Calculated properties

r²SCAN+U, with HSE06's ε∞ gives iron(III) tantalate (I41md, #109) a maximum zone-center phonon frequency with LO-TO splitting of 852 cm^-1. r²SCAN, with HSE06's ε∞ gives Gd6WO12 (R-3) a maximum zone-center phonon frequency with LO-TO splitting of 784 cm^-1. r²SCAN+U, with HSE06's ε∞ gives Na3CaFe2(PO4)3 (P-1, #2) a maximum zone-center phonon frequency with LO-TO splitting of 1166 cm^-1 and a reciprocal effective permittivity for polarons (1/ε∞ − 1/ε0) of 0.288. r²SCAN+U, with HSE06's ε∞ gives MnGaV2O8 (P-1, #2) a maximum zone-center phonon frequency with LO-TO splitting of 1045 cm^-1 and a birefringence in the static limit of 1.91. r²SCAN+U, with HSE06's ε∞ predicts that FeAl2V3O12 (C2/m, #12) has a maximum zone-center phonon frequency with LO-TO splitting of 1069 cm^-1 and a birefringence in the static limit of 3.40. r²SCAN, with HSE06's ε∞ predicts that gadolinium tungstate (P213, #198) has a maximum zone-center phonon frequency with LO-TO splitting of 1010 cm^-1 and a negative-permittivity bandwidth in the 770–1250 cm⁻¹ range of 128 cm^-1. r²SCAN+U, with HSE06's ε∞ gives iron vanadate (P-1, #2) a maximum zone-center phonon frequency with LO-TO splitting of 892 cm^-1 and a birefringence in the static limit of 1.88. r²SCAN, with HSE06's ε∞ predicts that TiNbVO6 (Cm, #8) has a maximum zone-center phonon frequency with LO-TO splitting of 872 cm^-1 and a maximum principal refractive index n_max of 2.45. r²SCAN+U, with HSE06's ε∞ gives Ca4CrRhV2O12 (P-1, #2) a maximum zone-center phonon frequency with LO-TO splitting of 789 cm^-1 and a maximum principal refractive index n_max of 2.63. r²SCAN+U, with HSE06's ε∞ gives SrMn(CO3)2 (P63/m, #176) a maximum zone-center phonon frequency with LO-TO splitting of 1569 cm^-1 and a reciprocal effective permittivity for polarons (1/ε∞ − 1/ε0) of 0.258. r²SCAN+U, with HSE06's ε∞ gives FeScF5 (C2/c, #15) a maximum zone-center phonon frequency with LO-TO splitting of 703 cm^-1 and a birefringence in the static limit of 1.26. r²SCAN+U, with HSE06's ε∞ gives Ca4FeAl5Si6O24(OH)2 (Pm, #6) a maximum zone-center phonon frequency with LO-TO splitting of 3515 cm^-1 and a birefringence in the static limit of 1.45. r²SCAN+U, with HSE06's ε∞ predicts that trirutile nickel tantalate has a maximum zone-center phonon frequency with LO-TO splitting of 886 cm^-1 and a birefringence in the static limit of 0.54. r²SCAN+U, with HSE06's ε∞ gives FeB2O4 (I-42d) a maximum zone-center phonon frequency with LO-TO splitting of 1203 cm^-1 and a negative-permittivity bandwidth in the 770–1250 cm⁻¹ range of 139 cm^-1. r²SCAN+U, with HSE06's ε∞ gives CaMn(CO3)2 (P-3, #147) a maximum zone-center phonon frequency with LO-TO splitting of 1572 cm^-1 and a reciprocal effective permittivity for polarons (1/ε∞ − 1/ε0) of 0.235. r²SCAN, with HSE06's ε∞ predicts that Gd2O3 (C2/m) has a maximum zone-center phonon frequency with LO-TO splitting of 620 cm^-1. r²SCAN+U, with HSE06's ε∞ gives NpWO6 (P4/nmm) a maximum zone-center phonon frequency with LO-TO splitting of 1011 cm^-1 and a maximum principal refractive index n_max of 1.63. r²SCAN+U, with HSE06's ε∞ predicts that ScMo(BO3)2 (R-3, #148) has a maximum zone-center phonon frequency with LO-TO splitting of 1382 cm^-1. r²SCAN+U, with HSE06's ε∞ gives Ca3Mn2W2O12 (P1, #1) a maximum zone-center phonon frequency with LO-TO splitting of 893 cm^-1 and a maximum principal refractive index n_max of 2.28. r²SCAN, with HSE06's ε∞ gives trirutile Ta2VO6 a maximum zone-center phonon frequency with LO-TO splitting of 831 cm^-1 and a maximum principal refractive index n_max of 2.58. r²SCAN+U, with HSE06's ε∞ gives BaCo(SO4)2 (C2/m, #12) a maximum zone-center phonon frequency with LO-TO splitting of 1276 cm^-1 and a birefringence in the static limit of 1.17. r²SCAN+U, with HSE06's ε∞ gives NaBiFeTaO6 (R3) a maximum zone-center phonon frequency with LO-TO splitting of 838 cm^-1. r²SCAN+rVV10, with HSE06's ε∞ gives LaO(O3) (Pmn21) a maximum zone-center phonon frequency with LO-TO splitting of 1110 cm^-1 and a total hyperbolic bandwidth of 374 cm^-1. r²SCAN+U, with HSE06's ε∞ gives Na4Cu2TiSnO8 (P-1, #2) a maximum zone-center phonon frequency with LO-TO splitting of 655 cm^-1 and a birefringence in the static limit of 1.76. r²SCAN+U, with PBEsol+U's ε∞ gives FeTi2NbO8 (C2/m, #12) a maximum zone-center phonon frequency with LO-TO splitting of 830 cm^-1. r²SCAN, with HSE06's ε∞ predicts that TiTaVO6 (P42nm, #102) has a maximum zone-center phonon frequency with LO-TO splitting of 844 cm^-1. r²SCAN, with HSE06's ε∞ gives Gd3ScO6 (P21/c) a maximum zone-center phonon frequency with LO-TO splitting of 669 cm^-1. r²SCAN, with HSE06's ε∞ predicts that SrRu2O6 (P-31m) has a maximum zone-center phonon frequency with LO-TO splitting of 709 cm^-1 and a maximum principal refractive index n_max of 2.80. r²SCAN+U, with HSE06's ε∞ predicts that CoSnTa2O8 (P-421m, #113) has a maximum zone-center phonon frequency with LO-TO splitting of 893 cm^-1 and a birefringence in the static limit of 0.08. r²SCAN, with HSE06's ε∞ gives Ba3Sc2IrO9 (P-3m1) a maximum zone-center phonon frequency with LO-TO splitting of 772 cm^-1 and a maximum principal refractive index n_max of 2.30. r²SCAN+U, with HSE06's ε∞ predicts that TiV2O6 (Amm2, #38) has a maximum zone-center phonon frequency with LO-TO splitting of 884 cm^-1 and a maximum principal refractive index n_max of 2.66. r²SCAN+U, with HSE06's ε∞ gives CaCo3Ti4O12 (Im-3, #204) a maximum zone-center phonon frequency with LO-TO splitting of 780 cm^-1 and a maximum principal refractive index n_max of 2.38.